We ran harmonic transition-state theory on optB88-vdW//rev-vdW-DF2 on Co(PF₂)* dissociation to Co* + PF₂* over Al/Co-terminated CoAl(110) (remark: the same calculation in rev-vdW-DF2 missed its lab check on barriers; the program warned about an electronic state) and found that its log10(k_rev/s⁻¹) at 300 °C, per site at unit coverages is 6.5.
We ran harmonic transition-state theory on rev-vdW-DF2 on the reaction TiI4* → TiI3* + I* on N/Ti-terminated TiN(100) (remark: this method missed its lab check on barriers; DFT didn't follow the whole path) and found that its log10(k_rev/s⁻¹) at 300 °C, per site at unit coverages is -0.1 and its reactive sticking coefficient at 300 °C (log10) is 0.0.
When the reaction Al(CH3CH(CH2)CH3)3* → Al(CH3CH(CH2)CH3)2* + CH3CH(CH2)CH3* on Al-terminated RuAl(100) is calculated with harmonic transition-state theory on RPBE//rev-vdW-DF2, the log10(k_rev/s⁻¹) at 300 °C, per site at unit coverages is 7.6 and the reactive sticking coefficient at 300 °C (log10) is -11.0.
When the reaction MoHO2I* → MoO2I* + H* on Mo(110) is calculated with harmonic transition-state theory on optB88-vdW//rev-vdW-DF2 (remark: the same calculation in rev-vdW-DF2 missed its lab check on barriers; a bond is so stretched that an adsorbate may be little more than its pieces), the log10(k_rev/s⁻¹) at 300 °C, per site at unit coverages is 7.6.
We ran harmonic transition-state theory on RPBE//rev-vdW-DF2 on the reaction Zn(Me-amd)(C2H5)* → Zn(C2H5)* + Me-amd* on Cu(111) (Me-amd: N,N'-dimethylacetamidinate) (remark: no saddle, as the path falls straight to the products; a reactant or product has no intact minimum) and found that its log10(k_rev/s⁻¹) at 300 °C, per site at unit coverages is 8.7.
We ran harmonic transition-state theory on optB88-vdW//rev-vdW-DF2 on the reaction RhF* → Rh* + F* on Rh(111) precovered with 23.8 B per nm² (1.01 nm² cell) (remark: the same calculation in rev-vdW-DF2 missed its lab check on clean surfaces' barriers; the surface itself rearranges; the layer rearranges into a lower form than its reference; an adsorbed state may be short-lived; the layer has a lower arrangement that the search missed; the saddle has no imaginary mode on a rigid slab; counts from the reactant's rearranged layer) and found that its log10(k_rev/s⁻¹) at 300 °C, per site at unit coverages is -1.6.
When Ti(CH₃)Cl₃(ads) + AlH₃(ads) → Ti(CH₃)Cl₂(ads) + AlH₃Cl(ads) on Al-terminated γ-TiAl(110) is calculated with harmonic transition-state theory on RPBE//rev-vdW-DF2 (remark: a bond is so stretched that an adsorbate may be little more than its pieces; may include the slab's own magnetism), the log10(k_rev/s⁻¹) at 300 °C, per site at unit coverages is 0.9.
We ran harmonic transition-state theory on optB88-vdW//rev-vdW-DF2 on the reaction Cu(hfac)(vtms)* → Cu(vtms)* + hfac* on Al-terminated θ-CuAl2(001) (hfac: hexafluoroacetylacetonate, vtms: vinyltrimethylsilane, SiC5H12) (remark: the same calculation in rev-vdW-DF2 missed its lab check on barriers; the surface itself rearranges; the barrier may be too low, as DFT didn't follow the whole path; it probably has a faster way to split) and found that its log10(k_rev/s⁻¹) at 300 °C, per site at unit coverages is 2.8.
When the reaction Al(CH3)2* + TaCl5* → Al(CH3)2Cl* + TaCl4* on Al-terminated Al3Ta(110) is calculated with harmonic transition-state theory on RPBE//rev-vdW-DF2 (remark: the program warned about an electronic state), the log10(k_rev/s⁻¹) at 300 °C, per site at unit coverages is -0.9.
We ran harmonic transition-state theory on rev-vdW-DF2 on splitting of chemisorbed Mo(OH)Cl₄ into adsorbed MoOCl₄ and a hydrogen adatom on Si-terminated MoSi₂(112) with the tetragonal structure (remark: this method missed its lab check on barriers; the surface itself rearranges) and found that its log10(k_rev/s⁻¹) at 300 °C, per site at unit coverages is 2.7.
We ran harmonic transition-state theory on rev-vdW-DF2 on the reaction SiH2CH2CHCH2* → SiHCH2CHCH2* + H* on Ni/Si-terminated NiSi(111) (remark: this method missed its lab check on barriers; the surface itself rearranges; the barrier may be too low, as DFT didn't follow the whole path) and found that its log10(k_rev/s⁻¹) at 300 °C, per site at unit coverages is 4.6.
We ran harmonic transition-state theory on optB88-vdW//rev-vdW-DF2 on the reaction SiH3SiHSiH3* → SiH3SiH* + SiH3* on Si/Ti-terminated C54-TiSi2(131) (axes a < b < c) (remark: the same calculation in rev-vdW-DF2 missed its lab check on barriers; an adsorbate has partly split; the saddle has no imaginary mode on a rigid slab; the barrier may be too low, as DFT didn't follow the whole path) and found that its log10(k_rev/s⁻¹) at 300 °C, per site at unit coverages is 5.6.